Calculations on Ba2In2Zn15 (space group R-3m) with r2SCAN meta-GGA yield a ρλ along the worst axis of 29.7 ×10⁻¹⁶ Ω m².
With r2SCAN meta-GGA, we obtain for C2CaNi (space group Amm2) a ρλ along the worst axis of 408 ×10⁻¹⁶ Ω m².
With r2SCAN meta-GGA, we obtain for LaPPd (space group P6_3/mmc) a ρλ along the worst axis of 169 ×10⁻¹⁶ Ω m².
With r2SCAN meta-GGA, we obtain for Mg5Pd2ZnIn2 (space group P4/mbm) a ρλ along the worst axis of 23.8 ×10⁻¹⁶ Ω m².